First-principles data

vdW-DF-cx predicts that NbW3O8 (space group Cmmm, orthorhombic) (uniaxially strained by +3% along [001]) (remark: doubtful: the cells may differ in a second way, such as a distortion that only some of them made, so their differences needn't come from the stated change) has a density of states within about 0.4 eV of the Fermi level of 0.397 states/eV per atom.

PBE0@PBE gives LiCaInF6 (space group P-31c, trigonal) a theoretical smallest direct gap of 8.568 eV.

PET-OMAD-S (machine-learned potential) gives B5N2P3 (space group Imm2) a volume of 9.1 Å³ per atom.

LDA+U predicts that Hf3PtS8 (space group P2/m, monoclinic) has a mean electron mass of 0.66 electron masses.

DFT-LDA predicts that RuPdZn2 (space group Pmm2, orthorhombic) ((010) plane strained biaxially by +0.5%) has a longest distance from Pd to its first shell of neighbours of 2.788 Å and a strain normal to the (010) plane of -0.454 %.

As measured, unstrained Rb2Te (phase not stated) has a band gap of 3.3 eV. GW (G0W0 from PBE) gives Rb2Te (space group P6_3/mmc, hexagonal) (in the K2Te lattice) a theoretical band gap of 3.46 eV.

SevenNet-l3i5 (machine-learned potential) gives ZnSnSeTe (space group R3m, rhombohedral) (remark: doubtful: it relaxed to a cell whose proportions differ from the given one's by over 8%) a volume of 29.2 Å³ per atom.

Measurements on CsH (Fm-3m) find a band gap of 4.4 eV (at zero pressure). HSE06@PBE predicts that rock salt CsH has a theoretical smallest direct gap of 3.161 eV.